Simulation summary

| Crystal | Space group | System | Functional | Remark | Result |
|---|---|---|---|---|---|
| Co | #225 | [100] tensile deformation with full transverse and shear relaxation | DFT-PBEsol | past the first instability in PBEsol | Cauchy stress at 45% tensile strain 40.6 GPa; Cauchy stress at 47.5% tensile strain 40.1 GPa |
| NbAl3 | I4/mmm | D022 structure, in uniaxial strain normal to (001), lateral lattice held | DFT (r2SCAN) | - | Cauchy stress at 1.2% tensile strain 3.41 GPa; Cauchy stress at 3% tensile strain 8.12 GPa; Cauchy stress at 6% tensile strain 14.9 GPa; Cauchy stress at 9% tensile strain 20.5 GPa; Cauchy stress at 12% tensile strain 24.9 GPa; Cauchy stress at 15% tensile strain 28.2 GPa |
| Al | Fm-3m | under a constant hydrostatic pressure of 8 GPa, in tension along [111], other stresses relaxed, stress and strain counted from the hydrostatic state | DFT-PBEsol | past the first instability in r2SCAN | Cauchy stress at 17.5% tensile strain 16.1 GPa |
| Al3Sc | Pm-3m | L12 structure, under a constant hydrostatic pressure of 4 GPa, in tension along [111], other stresses relaxed, stress and strain counted from the hydrostatic state | RPBE | past the first instability in r2SCAN | Cauchy stress at 32.5% tensile strain 17.9 GPa; Cauchy stress at 35% tensile strain 17.7 GPa; Cauchy stress at 37.5% tensile strain 17.4 GPa |
| Cu | #225 | ordered Al-for-Cu substitution (1 per 16 Cu sites), neutral Cu15Al cell with Im-3m symmetry, [110] tension, lateral contraction and shears free to relax | DFT (r2SCAN) | - | Cauchy stress at 1% tensile strain 1.41 GPa; Cauchy stress at 2.5% tensile strain 3.03 GPa; Cauchy stress at 5% tensile strain 4.69 GPa; Cauchy stress at 6.2% tensile strain 4.95 GPa; Cauchy stress at 6.9% tensile strain 4.97 GPa; Cauchy stress at 7.5% tensile strain 4.94 GPa |
| Sb2Te3 | #166 | tetradymite structure, uniaxial tensile stress along [2-1-10] | r²SCAN+rVV10 | past the first instability in r2SCAN+rVV10 | Cauchy stress at 27.5% tensile strain 6.64 GPa |